At the r2SCAN+rVV10 level, an O dangling bond (backed by one Si) with added H near the interface of amorphous SiO2 on monolayer MoS2 (2.4 Å into the amorphous SiO2 from interface 2) (remark: one site in one model; a lower structure may be missing; the same calculation in HSE06 missed its lab check) shows a binding energy (positive if bound) relative to interstitial H 5.1 Å into the amorphous SiO2 (Fermi level at the VBM of monolayer MoS2) of 3.20 eV, a binding energy (positive if bound) relative to interstitial H 5.1 Å into the amorphous SiO2 (Fermi level at mid-gap of monolayer MoS2) of 3.43 eV and a binding energy (positive if bound) relative to interstitial H 5.1 Å into the amorphous SiO2 (Fermi level at the CBM of monolayer MoS2) of 3.16 eV. According to r2SCAN with half a core hole, an O atom (neighbours Ga at 1.80 Å (which has 4 O), Ga at 1.81 Å (4 O); 1.99 Å from the defect) at an O vacancy (charge 0; the missing O was bonded to 2 In and 1 Ga; nearest metals In at 1.7 Å, In at 1.7 Å, Ga at 2.6 Å, Ga at 3.1 Å and Ga at 3.3 Å) in amorphous In-Ga oxide (In:Ga = 2:1) (remark: such values missed their lab check; a learned potential made the glass; it may ionize in a larger cell) has a shift of the onset of the O K-edge absorption (relative to the same atom without the defect) of -0.68 eV and a shift of the centroid of the O K-edge absorption (relative to the same atom without the defect) of -0.03 eV. According to r2SCAN, a Ga atom (with a share of the trapped electrons; neighbours O at 1.84, 1.90 and 2.02 Å; nearest metal Zn at 2.50 Å; 1.49 Å from the defect) at an O vacancy (charge 0; the missing O was bonded to 1 In, 1 Ga and 2 Zn; nearest metals Ga at 1.5 Å, Zn at 1.7 Å, Zn at 2.1 Å, In at 2.4 Å and Zn at 3.4 Å) in In-Ga-Zn oxide (amorphous, 4:2:3 metal atomic ratio) (remark: such values missed their lab check; a learned potential made the glass; the sign means little, as η is near 1) has a quadrupole coupling C_Q of ⁷¹Ga of 24.3 MHz and a field-gradient asymmetry η of 0.86. According to r2SCAN+rVV10, polar orthorhombic (Pca21) ZrO$_{2}$ with Ti on 12.5% of the cation sites ((001) film at 0% biaxial strain, one quasi-random Zr28Ti4O64 cell, uniform polarization reversal with the polar and spacer layers swapping roles) has a volume per cation site (at the transition state) of 33.44 Å³ and a calculated band gap (at the transition state) of 3.52 eV. At the r2SCAN ΔSCF on r2SCAN+rVV10 geometries level, a C atom (in C3H5O2; bonded to 3 H and C) of reacted EtCOOH (split into C3H5O2 (on Zr) and H (on O)) on clean m-ZrO$_{2}$(-111) (coverage 0.75 per nm²) (remark: its lab check passed, but had no case like this; other products may be lower) shows a core-level C 1s binding energy (from the vacuum level of the adsorbate-free surface, calibrated to one measured line) of 290.08 eV. According to HSE06, a Ti atom occupying a Hf lattice site (TiHf) in HfZrO$_{4}$ (hafnium zirconium oxide) [Pc, No. 7] (net spin 2 μB at charge +2 and 1 μB at charge +1) (remark: the same atoms are lower as another defect; such values missed their lab check) has an effective phonon energy (charge +2, along the +2/+1 configuration coordinate) of 32 meV, a relaxation energy (charge +1, from the geometry of charge +2) of 1.30 eV, a Huang Rhys factor (charge +1, from the geometry of charge +2) of 34, an effective phonon energy (charge +1, along the +2/+1 configuration coordinate) of 34 meV and an emission width at 0 K (electron capture at charge +2) of 0.56 eV. According to HSE06 ΔSCF on r2SCAN+rVV10 geometries, a C atom (in C12H29N3Ta; bonded to 3 H and C; 1.6 Å above the adsorbate-free surface's top heavy atom; one of 2 alike) of reacted Ta(NtBu)(NEt2)3 (split into C12H29N3Ta (on Si) and C4H10N (on Si)) on bare Si(100), with buckled dimers (p(2×2)) (coverage 0.42 per nm²) (remark: not checked against measurements; other products may be lower) has a core-level C 1s binding-energy shift (relative to C bonded to 3 H and C in gaseous Ta(NtBu)(NEt2)3, C-C 1.53 Å) of -0.13 eV. According to LDA + Kubo-Greenwood on PBEsol geometries, titanium atoms randomly occupying rhodium lattice sites in Rh [Fm-3m, No. 225] (5.8 per 100 lattice sites, atoms at rest, averaged over directions) has a residual resistivity of 15.8 μΩ cm and a residual resistivity per defect concentration of 2.7 μΩ cm per % of sites. According to LDA, HfO$_{2}$:Y (Pca2₁, Y on 6.25% of cation sites, 1.56% of O sites vacant for charge balance), dopants filling adjacent (010) cation planes in turn (stress-free, Hf30Y2O63 cell, single domain, axis 1 the long one and 3 along the polarization as counted from fluorite) (remark: not checked against measurements) has a piezoelectric constant d33 of -3.1 pm/V, a piezoelectric constant d31 of -1.0 pm/V, a piezoelectric constant d32 of -2.2 pm/V, a piezoelectric constant d15 of -1.6 pm/V, a piezoelectric constant d24 of 7.4 pm/V and a piezoelectric constant d33,f of a clamped film (along c) of -4.18 pm/V. According to HSE06, C on Si's site with added H near the interface of nitrided SiO2 on 4H-SiC(11-20) (0.9 Å into the 4H-SiC from interface 1) (remark: one site in one model; the passivant doesn't stay bonded at the defect; not checked against measurements) has a binding energy (positive if bound) relative to a free H atom (charge +1 before and after) of 4.87 eV, a binding energy (positive if bound) relative to a free H atom (charge 0 before and after) of 2.67 eV, a binding energy (positive if bound) relative to a free H atom (Fermi level at the VBM of 4H-SiC) of 4.87 eV and a binding energy (positive if bound) relative to a free H atom (Fermi level at mid-gap of 4H-SiC) of 3.31 eV. At the r2SCAN on r2SCAN+rVV10 geometries level, a C atom (in C3H9Si; bonded to 3 H and Si; one of 3 alike) of reacted SiHMe3 (split into C3H9Si (on O) and H (on La)) on bare hexagonal La2O3(0001) (coverage 0.83 per nm²) (remark: other products may be lower; a little less sure, as it converged slowly) shows a Bader charge of C (with the core hole, counting its charge) of -1.42 e and an adsorbate's gain of Bader electrons with the core hole (which overstates the charge transfer) of 0.13. At the r2SCAN with HSE06 band edges level, an Ar interstitial (Ar$_\text{i}$) in c-BAs (remark: the carriers may be the host's own; a lower state may be missing; not converged with the cell's size; unreliable, as a larger cell changes the relaxation energy greatly) shows a relaxation energy (electron capture at charge +1) of 0.26 eV and a mean phonon energy (electron capture at charge +1) of 43 meV. At the RPBE level, a single Mn adatom on Au(111) under 1.5% of biaxial tension (remark: not checked against measurements) shows a hopping diffusion barrier in the easiest direction of 0.055 eV and a barrier for exchange with a surface atom of 0.230 eV. According to HSE06 on r2SCAN geometries, a Zn atom (bonded to 4 O; 2.64 Å from the defect) at interstitial H (charge +1; as a hydroxyl; nearest metals In at 2.5 Å, Zn at 2.5 Å, Zn at 2.6 Å, Zn at 2.8 Å and Zn at 2.8 Å) in amorphous oxide of In and Zn in the atomic ratio 1:5 (remark: such values missed their lab check; a learned potential made the glass; includes a lasting rearrangement of the glass) has a quadrupole coupling C_Q of ⁶⁷Zn of 23.6 MHz. At the LAK on r2SCAN geometries level, a Zn atom (bonded to 4 O; 3.93 Å from the defect) at an O vacancy holding two H (charge 0; as two H on metals; the missing O was bonded to 4 Zn; nearest metals Zn at 1.6 Å, Zn at 2.1 Å, Zn at 2.1 Å, Zn at 2.7 Å and Zn at 3.5 Å) in amorphous oxide of Ga and Zn in the atomic ratio 1:5 (remark: such values missed their lab check; a learned potential made the glass; includes a lasting rearrangement of the glass) shows a quadrupole coupling C_Q of ⁶⁷Zn of -23.4 MHz. At the PBEsol on rescaled r2SCAN geometries level, S at a vacancy trap on the N sublattice of WN (tungsten nitride) [Pm-3m, No. 221] (S next to 4 W and 8 N) (remark: not checked against measurements; the lowest interstitial has a host atom off its site, which may take a high barrier to reach; in the undisturbed crystal it would dissolve less, bind to vacancies more strongly and perhaps move faster) shows a binding energy of interstitial S to the vacancy (positive if they attract, without zero-point energy) of 3.49 eV and a binding energy of interstitial S to the vacancy (positive if they attract, with zero-point energy from r2SCAN) of 3.49 eV. At the TASK on r2SCAN+rVV10 geometries level, a shorted capacitor of wurtzite Al0.67Sc0.33N (0001) on Al(111) and under Ru(0001) (8 cation planes thick, ordered alloy with zigzag chains of the rarer cation, fcc Al and hcp Ru strained to fit the film, abrupt single-domain model, at the top electrode) (remark: the same calculation in r2SCAN+rVV10 missed its lab check; an electrode reconstructed; includes any change in the interface's bonding) shows a change in the electron barrier on polarization switching (pointing away from the electrode minus toward it) of -0.51 eV. According to G0W0@r2SCAN + r2SCAN+rVV10 relaxation energies, a Pd interstitial (Pd$_\text{i}$) in In$_{3}$AlAs$_{4}$ (indium aluminum arsenide) [P-43m, No. 215] (an ordered alloy) (remark: a lower state may be missing; spin-orbit coupling matters here, and is left out; less sure for a partly filled d or f shell; not converged with the cell's size; not checked against measurements) has a transition level above valence band (+1/0) of 0.19 eV. At the HSE06-D3//r2SCAN+rVV10 level, octafluorocyclobutane adsorbed on fluorinated rutile TiO2(110), with 5.2 terminal F and 5.2 bridging F per nm² (coverage 0.87 per nm², intact) (remark: not checked against measurements; depends on the slab's thickness; the surface is metastable, as it has a lower form) shows an adsorption energy (negative if bound) of -0.33 eV. According to HSE06, a Se atom occupying an O lattice site (SeO) in β-Ga$_{2}$O$_{3}$ (on the O site with 4 Ga neighbours at a mean 2.01 Å, net spin 0 μB at charge +4 and 1 μB at charge +3, in a metastable form at charge +3) (remark: it has rearranged away from the named sites; one charge is never the lowest (negative U); an unsure charge correction; the host also self-traps holes; from an extrapolated curve; such barriers missed their lab check, and real ones can be far lower) has a Marcus capture barrier (hole capture at charge +3) of 0.01 eV. According to r2SCAN+rVV10, a shorted capacitor of polar (Pca21) ZrO2 (111) between Ru(0001) electrodes (6 cation planes thick, hcp Ru strained to fit the film, abrupt single-domain model, polarization counted from cubic fluorite, with 1/2 O removed for each outermost cation at its top interface, polarized away from the top interface, planes counted from the interface that the polarization points away from) (remark: not checked against measurements) has a density of states at the Fermi level in cation plane 1 of 0.15 per eV per cation, a density of states at the Fermi level in cation plane 2 of 0.0073 per eV per cation, a density of states at the Fermi level in cation plane 3 of 0.00041 per eV per cation, a density of states at the Fermi level in cation plane 4 of 0.00037 per eV per cation, a density of states at the Fermi level in cation plane 5 of 0.0061 per eV per cation and a density of states at the Fermi level in cation plane 6 of 0.13 per eV per cation. According to r2SCAN, an O atom (bonded to 4 In; 3.61 Å from the defect) at interstitial H (charge -1; as H on metal; nearest metals In at 1.7 Å, In at 3.1 Å, In at 3.1 Å, In at 3.2 Å and In at 3.5 Å) in non-crystalline In$_{2}$O$_{3}$ (remark: not checked against measurements; a learned potential made the glass; usually not the lowest form at this charge; includes a lasting rearrangement of the glass; without the cell's charged background, about 0.2 eV higher per unit of positive charge; with the core hole its sign may differ) has an initial-state O 1s binding-energy shift (relative to its element's mean in the defect-free film) of 0.24 eV and an initial-state O 1s binding-energy shift (relative to the same atom without the defect) of -0.04 eV. According to HSE06 on r2SCAN geometries, a Zn atom (bonded to 4 O; 3.48 Å from the defect) at an O vacancy holding one H (charge -1; as H on metal; the missing O was bonded to 2 In and 2 Zn; nearest metals Zn at 2.0 Å, In at 2.0 Å, Zn at 2.2 Å, In at 2.4 Å and Zn at 3.1 Å) in In-Ga-Zn oxide (amorphous, 5:1:6 metal atomic ratio) (remark: such values missed their lab check; a learned potential made the glass; it may ionize in a larger cell; metals trap two of the electrons, and in HSE06 such forms are almost never as stable as charge +1; the sign means little, as η is near 1) has a quadrupole coupling C_Q of ⁶⁷Zn of -18.6 MHz. At the binary-encounter-Bethe (BEB) theory on G0W0 levels//ωB97X-D3(BJ) level, gaseous ZnEtPh (name: ethyl(phenyl)zinc) (remark: not checked against measurements) shows an electron energy at the peak of the ionization cross section of 74 eV.